First-principles data

1. calcium iron oxide Ca₂Fe₂₂O₃₃ (space group P1, #1): r²SCAN+U Fe 3d PDOS per atom integrated over occupied states 5.8, iron 3d band centre (filled states only, valence band top at zero) -6.33 eV, O 2p PDOS per atom integrated over occupied states 5.2, oxygen 2p band centre (filled states only, valence band top at zero) -4.34 eV
2. barium calcium copper fluoride Ba₂CaCu₃F₁₄ (space group C2/c, #15): r2SCAN meta-GGA Ba 5p PDOS per atom integrated over occupied states 6.0, barium 5p band centre (filled states only, valence band top at zero) -10.42 eV, Cu 3d PDOS per atom integrated over occupied states 8.8, copper 3d band centre (filled states only, valence band top at zero) -3.70 eV, F 2p PDOS per atom integrated over occupied states 5.7, fluorine 2p band centre (filled states only, valence band top at zero) -3.52 eV
3. C₂₀H₂₄ (space group R-3, #148): r²SCAN+rVV10 C 2p PDOS per atom integrated over occupied states 3.2, carbon 2p band centre (filled states only, valence band top at zero) -4.13 eV, H 1s PDOS per atom integrated over occupied states 0.7, hydrogen 1s band centre (filled states only, valence band top at zero) -4.72 eV
4. ZrNb₂Al₅ intermetallic (space group I4/mmm, #139): r2SCAN meta-GGA Zr 4d PDOS per atom integrated over occupied states 3.5, normalized first moment of the occupied Zr 4d projected density of states about E_F -2.44 eV, Nb 4d PDOS per atom integrated over occupied states 4.4, normalized first moment of the occupied Nb 4d projected density of states about E_F -2.38 eV, Al 3p PDOS per atom integrated over occupied states 2.1, normalized first moment of the occupied Al 3p projected density of states about E_F -3.59 eV
5. CuGeSe₃ (space group P2₁/m, #11): r²SCAN+rVV10 Cu 3d PDOS per atom integrated over occupied states 9.6, normalized first moment of the occupied Cu 3d projected density of states about E_F -2.92 eV, Ge 4s PDOS per atom integrated over occupied states 1.3, normalized first moment of the occupied Ge 4s projected density of states about E_F -10.31 eV, Ge 4p PDOS per atom integrated over occupied states 2.3, Se 4p PDOS per atom integrated over occupied states 4.5
6. Pu₂Br₃F (space group C2/m, #12): r²SCAN+U F 2p PDOS per atom integrated over occupied states 5.5, fluorine 2p band centre (filled states only, valence band top at zero) -8.10 eV
7. C9H6Cl2N2S (space group P21/c): r²SCAN+rVV10 S 3p PDOS per atom integrated over occupied states 3.8, sulfur 3p band centre (filled states only, valence band top at zero) -4.00 eV, Cl 3p PDOS per atom integrated over occupied states 5.1, chlorine 3p band centre (filled states only, valence band top at zero) -4.11 eV
8. Zr4CBi2N (space group P-3m1): r2SCAN meta-GGA Zr 4d PDOS per atom integrated over occupied states 2.9, normalized first moment of the occupied Zr 4d projected density of states about E_F -2.77 eV, C 2p PDOS per atom integrated over occupied states 3.3, normalized first moment of the occupied C 2p projected density of states about E_F -3.43 eV, Bi 6s PDOS per atom integrated over occupied states 1.7, normalized first moment of the occupied Bi 6s projected density of states about E_F -11.53 eV
9. barium nickel germanide BaNi₂Ge (space group Pmmn, #59): r2SCAN meta-GGA Ba 5p PDOS per atom integrated over occupied states 6.0, normalized first moment of the occupied Ba 5p projected density of states about E_F -14.09 eV, Ni 3d PDOS per atom integrated over occupied states 9.0, normalized first moment of the occupied Ni 3d projected density of states about E_F -1.92 eV, Ge 4s PDOS per atom integrated over occupied states 1.5, normalized first moment of the occupied Ge 4s projected density of states about E_F -9.37 eV
10. Dy₂OSeF₂ (space group P6₃/m, #176): r2SCAN meta-GGA Dy 5d PDOS per atom integrated over occupied states 1.3, dysprosium 5d band centre (filled states only, valence band top at zero) -3.95 eV, O 2p PDOS per atom integrated over occupied states 4.9, oxygen 2p band centre (filled states only, valence band top at zero) -2.98 eV, Se 4p PDOS per atom integrated over occupied states 4.7, selenium 4p band centre (filled states only, valence band top at zero) -1.33 eV
11. MnAlO(PO₄) (space group P2₁/c, #14): r²SCAN+U O 2p PDOS per atom integrated over occupied states 5.2, oxygen 2p band centre (filled states only, valence band top at zero) -4.20 eV
12. indium titanium nitride InTi₃N₂ (space group P6₃/mmc, #194): r2SCAN meta-GGA In 5s PDOS per atom integrated over occupied states 1.1, normalized first moment of the occupied In 5s projected density of states about E_F -6.06 eV, In 5p PDOS per atom integrated over occupied states 2.3, normalized first moment of the occupied In 5p projected density of states about E_F -3.40 eV, Ti 3d PDOS per atom integrated over occupied states 2.7, normalized first moment of the occupied Ti 3d projected density of states about E_F -2.98 eV
13. strontium tantalum phosphide Sr₃TaP₄ (space group Pnma, #62): r²SCAN+rVV10 Ta 5d PDOS per atom integrated over occupied states 4.0, normalized first moment of the occupied Ta 5d projected density of states about E_F -3.00 eV, P 3p PDOS per atom integrated over occupied states 4.2, normalized first moment of the occupied P 3p projected density of states about E_F -2.77 eV
14. scandium iron germanide ScFeGe₃ (space group Pbcm, #57): r2SCAN meta-GGA Sc 3d PDOS per atom integrated over occupied states 1.9, normalized first moment of the occupied Sc 3d projected density of states about E_F -1.84 eV, Fe 3d PDOS per atom integrated over occupied states 6.8, normalized first moment of the occupied Fe 3d projected density of states about E_F -2.61 eV, Ge 4s PDOS per atom integrated over occupied states 1.5, normalized first moment of the occupied Ge 4s projected density of states about E_F -8.37 eV
15. LaPdAuAl₂ intermetallic (space group P4/nmm, #129): r2SCAN meta-GGA La 5d PDOS per atom integrated over occupied states 2.1, normalized first moment of the occupied La 5d projected density of states about E_F -2.22 eV, La 4f PDOS per atom integrated over occupied states 0.1, normalized first moment of the occupied La 4f projected density of states about E_F -1.81 eV, Pd 4d PDOS per atom integrated over occupied states 9.3, normalized first moment of the occupied Pd 4d projected density of states about E_F -3.61 eV
16. indium hafnium niobium oxide InHfNbO₆ (space group P-31c, #163): r2SCAN meta-GGA Nb 4d PDOS per atom integrated over occupied states 2.5, niobium 4d band centre (filled states only, valence band top at zero) -3.48 eV, O 2p PDOS per atom integrated over occupied states 4.9, oxygen 2p band centre (filled states only, valence band top at zero) -2.07 eV
17. Cu3Ga (space group P63/mmc): r2SCAN meta-GGA Cu 3d PDOS per atom integrated over occupied states 9.7, normalized first moment of the occupied Cu 3d projected density of states about E_F -3.40 eV, Ga 4s PDOS per atom integrated over occupied states 1.4, normalized first moment of the occupied Ga 4s projected density of states about E_F -7.20 eV, Ga 4p PDOS per atom integrated over occupied states 2.8, normalized first moment of the occupied Ga 4p projected density of states about E_F -4.02 eV
18. RuRhIn₂ intermetallic (space group Fm-3m, #225): r2SCAN meta-GGA Ru 4d PDOS per atom integrated over occupied states 7.6, normalized first moment of the occupied Ru 4d projected density of states about E_F -1.67 eV, Rh 4d PDOS per atom integrated over occupied states 8.5, normalized first moment of the occupied Rh 4d projected density of states about E_F -2.26 eV, In 5s PDOS per atom integrated over occupied states 0.9, normalized first moment of the occupied In 5s projected density of states about E_F -6.60 eV
19. BaI3 (space group P-1): r²SCAN+rVV10 Ba 5p PDOS per atom integrated over occupied states 6.0, barium 5p band centre (filled states only, valence band top at zero) -12.47 eV, I 5p PDOS per atom integrated over occupied states 5.5, iodine 5p band centre (filled states only, valence band top at zero) -1.45 eV
20. Fr₂UTe₃O₁₂ (space group R-3m, #166): r2SCAN meta-GGA Te 5p PDOS per atom integrated over occupied states 1.2, normalized first moment of the occupied Te 5p projected density of states about E_F -7.72 eV, O 2p PDOS per atom integrated over occupied states 4.8, normalized first moment of the occupied O 2p projected density of states about E_F -4.49 eV
21. LaCoGa intermetallic (space group Pnma, #62): r2SCAN meta-GGA Ga 4s PDOS per atom integrated over occupied states 1.2, normalized first moment of the occupied Ga 4s projected density of states about E_F -6.37 eV, Ga 4p PDOS per atom integrated over occupied states 2.2, normalized first moment of the occupied Ga 4p projected density of states about E_F -2.10 eV
22. titanium palladium antimonide TiPd₅Sb (space group P4/mmm, #123): r2SCAN meta-GGA Sb 5p PDOS per atom integrated over occupied states 3.4, normalized first moment of the occupied Sb 5p projected density of states about E_F -4.23 eV
23. Ti₈C₃ON₃ (space group R-3m, #166): r2SCAN meta-GGA Ti 3d PDOS per atom integrated over occupied states 2.6, normalized first moment of the occupied Ti 3d projected density of states about E_F -3.43 eV, C 2p PDOS per atom integrated over occupied states 3.4, normalized first moment of the occupied C 2p projected density of states about E_F -3.88 eV, O 2p PDOS per atom integrated over occupied states 4.9, normalized first moment of the occupied O 2p projected density of states about E_F -8.06 eV
24. Tl2AuSbBr6 (space group P1): r²SCAN+rVV10 Tl 6s PDOS per atom integrated over occupied states 2.0, thallium 6s band centre (filled states only, valence band top at zero) -4.10 eV, Tl 6p PDOS per atom integrated over occupied states 0.8, Au 5d PDOS per atom integrated over occupied states 9.6, gold 5d band centre (filled states only, valence band top at zero) -2.80 eV, Sb 5s PDOS per atom integrated over occupied states 2.0